Task: estimate the DD-RSH-CAM result for a vanadium-for-Hf substitution in 1T-hafnium disulphide (remark: a charge may not be stable; this method missed its lab check on levels).
Answer: zero phonon line (hole capture at charge -2) 1.89 eV

Task: estimate the ωB97M-V/SMD//B3LYP-D4 with no outer waters result for the monocation [Pb(C2HO4)(H2O)2]⁺ in water solution (distorted seesaw, singlet, ligand bound by 2 carboxyl O, protonated at carboxyl O; ligand, in any protonation state: oxalate).
Answer: intrinsic atomic orbital charge on Pb 1.43 e, intrinsic atomic orbital charge on the oxalate ligand -0.70 e, mean intrinsic atomic orbital charge per water ligand 0.14 e and intrinsic atomic orbital charge on the most positive H 0.439 e

Task: estimate the optB88-vdW//rev-vdW-DF2 result for Ru(PF3) adsorbate on RuSi(110) in the CsCl structure, terminated by both Ru and Si, carrying 6.2 preadsorbed P per nm² (0.97 nm² cell) (remark: the same calculation in rev-vdW-DF2 missed its lab check on clean surfaces).
Answer: formation energy (against Ru(s), HF(g), PH3(g) and H2(g)) -2.45 eV and change in adsorption energy from the clean surface (positive if weaker) -1.01 eV

Q: What does HSE06 on r2SCAN geometries give for an H atom (neighbours In at 1.72 Å (which has 5 O); nearest O at 2.59 and 2.60 Å) at interstitial H (charge -1; as H on metal; nearest metals In at 1.7 Å, In at 3.0 Å, Ga at 3.1 Å, Ga at 3.3 Å and Ga at 3.6 Å) in a-In–Ga–Zn–O with cation ratio In:Ga:Zn = 2:3:1 (remark: such values missed their lab check, which had only other elements; a learned potential made the glass; usually not the lowest form at this charge)?
A: The quadrupole coupling C_Q of ²H is 0.061 MHz and the field-gradient asymmetry η is 0.09.

Q: What does r2SCAN give for an O atom (bonded to 4 In; 3.29 Å from the defect) at an O vacancy with one H 2.8 Å away (charge -1; as H on metal; the missing O was bonded to 4 In; the metals nearest to the vacant site are In at 1.8 Å, In at 2.1 Å, In at 2.1 Å, In at 2.6 Å and In at 3.7 Å) in amorphous In2O3 (remark: such values missed their lab check; a learned potential made the glass; it may ionize in a larger cell; metals trap two of the electrons, and in HSE06 such forms are almost never as stable as charge +1; the sign means little, as η is near 1)?
A: The quadrupole coupling C_Q of ¹⁷O is -2.53 MHz and the field-gradient asymmetry η is 0.98.

Q: What does TASK on r2SCAN geometries give for InSb (F-43m) with Si replacing 3.12% of the In atoms (4.5×10²⁰ cm⁻³) (periodic array of neutral dopants, at the undoped r2SCAN+rVV10 lattice, no spin-orbit coupling) (remark: not checked against measurements; the Fermi level is uncertain; the sampled k-points may miss some valleys)?
A: The Fermi level above the conduction band edge is 1.039 eV.

Task: estimate the transition-state theory on r2SCAN+rVV10 result for the reaction N-H* + Si2H6 → N-SiH2(SiH3)* + H2 (first ligand exchange) on β-Si3N4(0001) surface with 6.0 NH2/nm² and 6.0 NH/nm² (1.50 nm² cell) (remark: this method missed its lab check on barriers).
Answer: log10 of the rate of crossing the barrier in s⁻¹ (from the gas at 1 Torr, per free site, 100 °C) -12.4, log10 of the rate of crossing the barrier in s⁻¹ (from the gas at 1 Torr, per free site, 200 °C) -9.5, log10 of the rate of crossing the barrier in s⁻¹ (from the gas at 1 Torr, per free site, 300 °C) -7.6, log10 of the rate of crossing the barrier in s⁻¹ (from the gas at 1 Torr, per free site, 400 °C) -6.2, log10 of the rate constant of crossing the barrier in s⁻¹ (from the adsorbed state, 100 °C) -5.6 and log10 of the rate constant of crossing the barrier in s⁻¹ (from the adsorbed state, 200 °C) -1.9

Q: What does harmonic transition-state theory on optB88-vdW//rev-vdW-DF2 give for SiBr3N(CH3)2* dissociation to N(CH3)2* and SiBr3* on the Si termination of ZrSi2(021) (c < a < b setting) (remark: the same calculation in rev-vdW-DF2 missed its lab check on barriers; only an estimate, as no saddle converged)?
A: The log10 of the forward rate constant in s⁻¹ (200 °C) is 1.3, the log10 of the forward rate constant in s⁻¹ (300 °C) is 3.3, the log10 of the forward rate constant in s⁻¹ (400 °C) is 4.7, the log10 of the backward rate constant in s⁻¹ (300 °C, per site at unit coverages) is -7.7 and the log10 of the reaction probability per collision from the gas (300 °C) is -7.4.